First-principles data

non-spin-polarized r²SCAN+rVV10//rev-vdW-DF2 in VASP run on the reaction C2* → 2 C* on η2-CuAl(001) (remark: the same calculation in rev-vdW-DF2 missed its lab check; these minima needn't be the lowest) finished: Ea (forward, from the last local minimum before the TS) = 2.738 eV, reverse reaction barrier, Eb,rev, from the minimum reached by downhill relaxation from the TS to the product side = 1.973 eV
non-spin-polarized r²SCAN+rVV10//rev-vdW-DF2 in VASP run on elementary step SiH₃Br* → SiH₃* + Br* on the HfSi(210) surface (remark: the same calculation in rev-vdW-DF2 missed its lab check; these minima needn't be the lowest) finished: Ea (forward, from the last local minimum before the TS) = 0.228 eV, reverse reaction barrier, Eb,rev, from the minimum reached by downhill relaxation from the TS to the product side = 0.106 eV